DFT results

With PET-MAD-S 1.6 (machine-learned potential), we obtain for Ge₃N₃P₅Sn₃ (No. 174) (remark: doubtful: the cell and its end members may not have kept one structure) an alloy formation enthalpy from the P-6 parent compounds Ge₃Sn₃N₈ and Ge₃Sn₃P₈ of 283.6 meV atom⁻¹.
With PET-MAD-S 1.6 (machine-learned potential), we obtain for Ge₃N₂P₆Sn₃ (No. 174) (remark: doubtful: the cell and its end members may not have kept one structure) an alloy formation enthalpy from the P-6 parent compounds Ge₃Sn₃N₈ and Ge₃Sn₃P₈ of -18.91 meV atom⁻¹.